According to PET-MAD-S 1.6 (machine-learned potential), HgZnSSe (Pm) has an incompressibility of 57 GPa.
According to HSE06 hybrid DFT, the (110) face of tetragonal In2SbSe (P4/mmm) (8.9 Å thick) (remark: doubtful) has a mean density of states in a window of roughly ±0.2 eV centred on EF of 0.201 states/eV per atom.
At the r2SCAN meta-GGA level, LuY2FeCo8 (R3m) shows a calculated band gap of 0.00 eV.
At the optPBE-vdW level, the (110) face of monoclinic AuNiSn6 (C2/m) (9.9 Å thick) shows a work function φ of 4.37 eV.